{"formula": "monoclinic As2Se3", "sg": "P21/c", "xc": "r2SCAN+D4", "shear modulus [GPa]": 12, "Young's modulus [GPa]": 30, "lab value": "As2Se3 (amorphous): shear modulus = 7 GPa (solid-like (unrelaxed) modulus of the glass), Young's modulus = 17.39 GPa"}
{"formula": "SiSb4", "sg": "P21/m", "xc": "r2SCAN+rVV10", "calculated band gap [eV]": 0.00}
{"formula": "Mn22PdB6", "sg": "Fm-3m", "xc": "r²SCAN", "net magnetic moment [μB per atom]": 0.00}
{"formula": "CrVF7", "sg": "P21/c", "xc": "r2SCAN+U+rVV10", "calculated band gap [eV]": 1.62}
{"formula": "Sn2SiO6", "sg": "P6_322", "xc": "r2SCAN+rVV10", "volume [Å³ per atom]": 10.6}
{"formula": "Li7O3", "sg": "P2/m", "xc": "r²SCAN", "net magnetic moment [μB per atom]": 0.00}
{"formula": "Sr2SnI3", "sg": "P-3m1", "case": "gap: HSE06, wavelength: 589, thickness: 500", "xc": "r2SCAN+rVV10 with independent particles and HSE06's gap, at long wavelengths", "long-wave refractive index by independent particles": 2.47, "long-wave birefringence by independent particles": 0.333}
{"formula": "NaGa4PbSb3", "sg": "P-43m", "xc": "r2SCAN+rVV10", "shear modulus [GPa]": 31, "Young's modulus [GPa]": 75}
{"formula": "Zn3MnVN4", "sg": "C2", "xc": "r²SCAN", "largest atomic moment [μB]": 3.40, "magnetisation [T]": 0.04, "size of the spin polarisation at Fermi level [%]": 28, "lead of parallel spins over the best other order [meV per magnetic atom]": -184}
{"formula": "Sc2InN2", "sg": "Pmmn", "case": "ISPIN = 1", "xc": "r²SCAN", "formation energy [eV per atom]": -1.71}
{"formula": "ZnRuF7", "sg": "C2/c", "xc": "r2SCAN+rVV10", "net magnetic moment [μB per atom]": 0.00}
{"formula": "CoTa2S6", "sg": "Pm", "xc": "r2SCAN+rVV10", "volume [Å³ per atom]": 18.9}